First-principles data

According to harmonic transition-state theory on RPBE//rev-vdW-DF2, the elementary step Mo(PF3)6* → Mo(PF3)5* + PF3* over Mo(110) in the presence of 8.0 preadsorbed CO species per nm² (simulation cell of 1.75 nm² in the surface plane) (remark: may be too fast, as any rise to the separated fragments isn't counted) has a log10 of the reaction probability per collision from the gas (300 °C, if the layer doesn't block it) of -21.5.
According to harmonic transition-state theory on optB88-vdW//rev-vdW-DF2, SiH2Cl2* dissociation to SiHCl2* and H* on the Ni/Si-terminated NiSi(111) surface at a preadsorbed CO coverage of 8.6 nm⁻² (simulation cell of 1.16 nm² in the surface plane) (remark: the same calculation in rev-vdW-DF2 missed its lab check on clean surfaces' barriers; the barrier may be too high, as the path starts above the reactants' lowest state) has a log10 of the reaction probability per collision from the gas (300 °C, if the layer doesn't block it) of -13.0.
According to harmonic transition-state theory on r²SCAN+rVV10//rev-vdW-DF2, the splitting of adsorbed NbI5 into adsorbed NbI4 and one iodine adatom on Si-terminated NbSi2(10-12) with silicon predeposited at an areal density of 13.7 atoms/nm² (simulation cell of 1.53 nm² in the surface plane) (remark: the same calculation in rev-vdW-DF2 missed its lab check on clean surfaces' barriers; the layer has a lower arrangement that the search missed; the barrier may be too high, as the path starts above the reactants' lowest state; no saddle was found on the path; may be too fast, as any rise to the separated fragments isn't counted) has a log10 of the reaction probability per collision from the gas (300 °C) of 0.0.
At the harmonic transition-state theory on optB88-vdW//rev-vdW-DF2 level, the reaction Rh(EtCp)(cod)* → Rh(cyclo[C(CHCH3)CHCHCHCH])(cod)* + H* on Rh(100) (cod: 1,5-cyclooctadiene) (remark: the same calculation in rev-vdW-DF2 missed its lab check on barriers) shows a log10 of the reaction probability per collision from the gas (300 °C) of 0.0.
At the harmonic transition-state theory on RPBE//rev-vdW-DF2 level, BH3(ads) → BH2(ads) + H(ads) on Ru(0001) at a Cl precoverage of 6.9 nm⁻² (simulation cell of 1.02 nm² in the surface plane) (remark: the saddle has no imaginary mode on a rigid slab; any barrier to entering the layer is left out; the saddle is mainly another motion than the bond's breaking) shows a log10 of the reaction probability per collision from the gas (300 °C, if the layer doesn't block it) of 0.0.
At the harmonic transition-state theory on r²SCAN+rVV10//rev-vdW-DF2 level, RhCl3* scission to RhCl2* + Cl* on Si-terminated RhSi (011) (MnP structure type, axis convention b < a < c) precovered by 15.2 H nm⁻² (simulation cell of 1.58 nm² in the surface plane) (remark: the same calculation in rev-vdW-DF2 missed its lab check on clean surfaces' barriers; the saddle has no imaginary mode on a rigid slab; may be too fast, as any rise to the separated fragments isn't counted) shows a log10 of the reaction probability per collision from the gas (300 °C, if the layer doesn't block it) of 0.0.
At the harmonic transition-state theory on rev-vdW-DF2 level, the reaction Ir(C2H4)2(acac)* → Ir(C2H4)2* + acac* on Ir(211) precovered with 4.4 Al per nm² (1.82 nm² cell, acac: acetylacetonate) (remark: this method missed its lab check on clean surfaces' barriers; the barrier may be far too high, as the path may not begin at the reactant's lowest pose; no saddle was found on the path; may be too fast, as any rise to the separated fragments isn't counted) shows a log10 of the reaction probability per collision from the gas (300 °C) of 0.0.
According to harmonic transition-state theory on rev-vdW-DF2, the reaction Co(iPr-amd)2* → Co(CH3CH(CH3)NC(CH3)NC(CH3)CH3)(iPr-amd)* + H* on Co/Si-terminated CoSi(100) precovered with 5.1 Cl per nm² (1.56 nm² cell, iPr-amd: N,N'-diisopropylacetamidinate) (remark: this method missed its lab check on clean surfaces' barriers; any barrier to entering the layer is left out; may be too fast, as any rise to the separated fragments isn't counted) has a log10 of the reaction probability per collision from the gas (300 °C, if the layer doesn't block it) of -2.1.